Computed values

r2SCAN predicts that monoclinic Ti3SnO7 (P21) has a net spin moment of 0.00 μB per atom.